r2SCAN meta-GGA run on Zr₂Ge (P4/nmm, no. 129), (100) slab, film thickness 9.8 Å finished: γ_surf = 1.88 J/m^2
DFT (PBEsol) run on Tl₂Se₅ (C2/m, no. 12), (010) slab, film thickness 12.3 Å finished: γ_surf = 0.21 J/m^2
r2SCAN meta-GGA run on Ru₄Al₃B₂ (P4/mmm, no. 123), germanium dopant on an aluminum site (next to 2 Al, 4 B and 8 Ru), 1-in-12 replacement finished: D(E) averaged from about 0.4 eV below to about 0.4 eV above EF = 0.243 states/eV per atom
r2SCAN meta-GGA run on Ir₂CuZn₅ (I4/mmm, no. 139), cadmium dopant on a zinc site (next to 2 Cu, 4 Ir and 6 Zn), 1-in-20 replacement finished: D(E) averaged from about 0.4 eV below to about 0.4 eV above EF = 0.329 states/eV per atom
r2SCAN meta-GGA run on Sc₄PdZnAl₂ (R3̄m, no. 166), neutral zinc vacancy, supercell size: 32 atoms finished: average outward displacement of the defect's nearest neighbors = -0.064 angstrom, maximum displacement of a host atom from its unrelaxed position = 0.067 angstrom
r2SCAN+rVV10 run on Ca₂Cu₃ (P3̄m1, no. 164), (112̄0) slab, film thickness 8.2 Å finished: γ_surf = 1.02 J/m^2
optB86b-vdW+U run on MnPd2O6 (P-31m), neutral O vacancy, 27-atom cell finished: M_tot per cell = 8.997 μ_B, maximum local spin moment = 3.243 μ_B
BEEF-vdW run on Au2AgZn (P4/mmm) finished: D(E) averaged from about 0.2 eV below to about 0.2 eV above EF = 0.271 states/eV per atom, mean carrier speed at the Fermi energy = 10.64 10⁵ m/s
HSE12 run on Co₇Ni₂Cu (P3m1, no. 156), manganese dopant on a cobalt site (site 5 of 7), 14.3% Mn substitution (remark: doubtful: the cell isn't fully relaxed) finished: D(E) averaged from about 0.4 eV below to about 0.4 eV above EF = 0.285 states/eV per atom, spin polarization near the Fermi level = -22.86 %, M_tot per cell = 17.31 μ_B, maximum local spin moment = 3.978 μ_B
HSE06 hybrid DFT run on Ni₆Cu₅Al (Immm, no. 71) finished: D(E) averaged from about 0.4 eV below to about 0.4 eV above EF = 0.444 states/eV per atom
DFT-LDA run on PbReF₆ (R3̄, no. 148), neutral fluorine interstitial, 32-atom cell, μi = μi(pure element) (remark: doubtful: it includes the strain energy of another functional's geometry) finished: E_form = -3.27 eV
r2SCAN+D3(BJ)-ATM run on YCu4 (I4/mmm), (001) surface, 4.4 Å film finished: theoretical band gap = 0.00 eV
DFT (PBEsol) run on RbVP₂S₇ (C2, no. 5), neutral vanadium interstitial, supercell size: 33 atoms finished: M_tot per cell = 5 μ_B, maximum local spin moment = 1.613 μ_B
SevenNet-0 (machine-learned potential) run on ScInAlN3 (P3m1), neutral Sc-on-Al antisite (site 2 of 2), 36-atom cell, from the pure elements finished: E_form = -1.09 eV
SOGGA11 run on Ge₅Si₂C (Cm, no. 8), neutral carbon vacancy, 32-atom cell, μi = μi(pure element) (remark: doubtful: it includes the strain energy of another functional's geometry) finished: E_form = -1.60 eV
DFT (PBEsol) run on Ca₂NH (Fd3̄m, no. 227), (110) slab, film thickness 8.8 Å finished: γ_surf = 1.29 J/m^2
r2SCAN meta-GGA run on BaCd (Pmma) finished: cell volume per atom = 38.0 Å³ per atom
BEEF-vdW run on Ti₆CuGa₂ (P6̄2m, no. 189), magnesium dopant on a titanium site (12-fold site), 1-in-18 replacement finished: D(E) averaged from about 0.4 eV below to about 0.4 eV above EF = 1.142 states/eV per atom
r2SCAN+D3(BJ) run on BaGaTaO₅ (C2/c, no. 15) (remark: doubtful: it includes the strain energy of another functional's geometry) finished: ΔEf = -2.94 eV/atom
r2SCAN+rVV10 run on trirutile-type NiTa₂O₆, (100) slab, film thickness 9.5 Å finished: maximum local spin moment = 1.676 μ_B
SOGGA run on Ga₅AlN₆ (Pm, no. 6), neutral nitrogen vacancy (site 6 of 6), supercell size: 24 atoms finished: theoretical largest Eg near the Fermi energy = 1.582 eV, theoretical E_gap (HOMO-LUMO) = 0.000 eV
HSE06 hybrid DFT run on Y₃Ru₃Ga₈ (C2/m, no. 12), scandium dopant on an yttrium site (16-fold site), 1-in-6 replacement finished: D(E) averaged from about 0.4 eV below to about 0.4 eV above EF = 0.384 states/eV per atom
PET-OMAD-S (machine-learned potential) run on MgB4 (Pnma), Sr substituting for Mg, 1 in 8 finished: ΔE_sub = 0.03 eV
r2SCAN meta-GGA run on Ca2Zn4AlGe3 (P-4m2), Ga substituting for Ge (5-fold site), 1 in 12 finished: D(E) averaged from about 0.4 eV below to about 0.4 eV above EF = 0.189 states/eV per atom
DFT (PBEsol) run on NaSrCuF₆ (P312, no. 149), neutral interstitial argon, supercell size: 27 atoms finished: theoretical largest Eg near the Fermi energy = 4.591 eV, theoretical E_gap (HOMO-LUMO) = 0.779 eV
r2SCAN+rVV10 run on AuNiSb (F-43m) finished: cell volume per atom = 18.0 Å³ per atom
r2SCAN meta-GGA run on InGa₅Sb₆ (P1, no. 1), neutral gallium antisite on the antimony site (site 3 of 6), 24-atom cell, μi = μi(pure element) (remark: doubtful) finished: E_form = 1.15 eV
r2SCAN meta-GGA run on Ca₃As₂P (P6̄2m, no. 189) finished: cell volume per atom = 25.6 Å³ per atom
DFT (PBEsol) run on TiPt, (110) film, thickness ≈ 8 Å, Pd substituted for the outermost Pt finished: D(E) averaged from about 0.2 eV below to about 0.2 eV above EF = 1.038 states/eV per atom
r2SCAN meta-GGA run on SrNi₄SbAs₂ (P4/mmm, no. 123), neutral nickel antisite on the arsenic site, 32-atom cell, μi = μi(pure element) finished: E_form = 2.27 eV
HISS run on Fe2PtNi (I4/mmm), neutral Pt vacancy, 32-atom cell finished: D(E) averaged from about 0.4 eV below to about 0.4 eV above EF = 0.277 states/eV per atom, spin polarization near the Fermi level = -36.57 %, maximum local spin moment = 3.409 μ_B
DFT (PBEsol) run on MgRhIn₂ (Cmcm, no. 63), (001) slab, film thickness 12.6 Å finished: γ_surf = 1.11 J/m^2